Simulation summary

DFT (r2SCAN) gives Mg₂TiSnO₆ in No. 146 (remark: signs depend on the cell's orientation) an ions' part of the Pockels coefficient (r33) of 7.41 pm/V, an ions' part of the Pockels coefficient (r51) of 1.74 pm/V, an ions' part of the Pockels coefficient (r11) of -0.74 pm/V, an ions' part of the Pockels coefficient (r22) of -0.65 pm/V, an ions' part of the Pockels coefficient (r13) of 0.72 pm/V and an ions' part of the Pockels coefficient (r41) of -0.36 pm/V.
r2SCAN+SOC gives n-type carriers in LaSiO₃F in No. 190 (remark: The electrons are so heavy that they may hop rather than move in bands, which the calculation assumes) a Seebeck coefficient at 900 K (doping 1e+18 per cm³) of -935 μV/K, a Seebeck coefficient at 900 K (doping 1e+19 per cm³) of -737 μV/K, a Seebeck coefficient at 900 K (doping 1e+20 per cm³) of -538 μV/K and a Seebeck coefficient at 900 K (doping 1e+21 per cm³) of -339 μV/K.